DFT results

[HSE06 hybrid DFT] diamond-cubic Ge, Ru on a lattice site (Ru_{Ge}), at the measured lattice, charge -1, spin 1/2, about C3v symmetry, nucleus: Ge with 4 Ge at 2.45 Å, 4.08 Å from the atom with the most spin, mean of 3 alike (remark: sensitive to the k-mesh; rough, as it's sensitive to the k-mesh; the isotropic part lacks core polarization): principal ⁷³Ge hyperfine value (smallest in size) = -38.6 MHz, principal ⁷³Ge hyperfine value (middle in size) = -39.4 MHz, principal ⁷³Ge hyperfine value (largest in size) = -43.3 MHz
[HSE06 hybrid DFT] wurtzite AlN [P63mc], Ge on Al's site next to a vacancy of N, charge -1, spin 1/2, about Cs symmetry, nucleus: Ge with 3 N at 1.98 to 2.01 Å, part of the defect, 2.86 Å from the atom with the most spin (remark: this charge is never the stable one; the isotropic part lacks core polarization): principal ⁷³Ge hyperfine value (smallest in size) = 23.8 MHz, principal ⁷³Ge hyperfine value (middle in size) = 31.5 MHz, principal ⁷³Ge hyperfine value (largest in size) = 32.9 MHz
[HSE06 hybrid DFT] rutile GeO2 [P42/mnm], Y on Ge's site, charge 0, spin 1/2, about Cs symmetry, nucleus: Ge with 6 O at 1.83 to 1.96 Å, 1.96 Å from the atom with the most spin (remark: the isotropic part lacks core polarization): principal ⁷³Ge hyperfine value (smallest in size) = 6.31 MHz, principal ⁷³Ge hyperfine value (middle in size) = 6.53 MHz, principal ⁷³Ge hyperfine value (largest in size) = 6.93 MHz
[HSE06 hybrid DFT] A-La2O3, La-site Ge (Ge_{La}), charge 0, spin 1/2, about C3v symmetry, nucleus: Ge with 4 O at 1.89 to 1.93 Å, part of the defect and with the most spin (remark: this charge is never the stable one; the isotropic part lacks core polarization): principal ⁷³Ge hyperfine value (smallest in size) = -696 MHz, principal ⁷³Ge hyperfine value (middle in size) = -696 MHz, principal ⁷³Ge hyperfine value (largest in size) = -734 MHz
[HSE06 hybrid DFT] 4H-SiC [#186], Al-Ge pair (Al_{Si}–Ge_{Si}), 4H polytype, charge 0, spin 1/2, on the hexagonal site of Si and the hexagonal site of Si, about C1 symmetry, nucleus: Ge with 4 C at 1.95 to 1.98 Å, part of the defect, 4.84 Å from the atom with the most spin (remark: probably depends on the cell's size; the isotropic part lacks core polarization): principal ⁷³Ge hyperfine value (smallest in size) = 8.00 MHz, principal ⁷³Ge hyperfine value (middle in size) = 13.4 MHz, principal ⁷³Ge hyperfine value (largest in size) = 13.8 MHz
[HSE06 hybrid DFT] zinc-blende SiGe [#216], Si-site Re (Re_{Si}), an ordered alloy, charge +1, spin 1, about Td symmetry, nucleus: Ge with 3 Si at 2.41 Å and 1 Re at 2.46 Å, 2.46 Å from the atom with the most spin, mean of 4 alike (remark: a mean over unlike nuclei or directions; the isotropic part lacks core polarization): principal ⁷³Ge hyperfine value (smallest in size) = 11.4 MHz, principal ⁷³Ge hyperfine value (middle in size) = 11.4 MHz, principal ⁷³Ge hyperfine value (largest in size) = 14.9 MHz
[HSE06 hybrid DFT] wurtzite GaN [P63mc], Cd on Ga's site next to Ge on Ga's site, charge +1, spin 1/2, about C1 symmetry, nucleus: Ge with 4 N at 1.83 to 1.89 Å, part of the defect, 3.92 Å from the atom with the most spin (remark: the isotropic part lacks core polarization): principal ⁷³Ge hyperfine value (smallest in size) = 0.77 MHz, principal ⁷³Ge hyperfine value (middle in size) = 0.85 MHz, principal ⁷³Ge hyperfine value (largest in size) = 0.89 MHz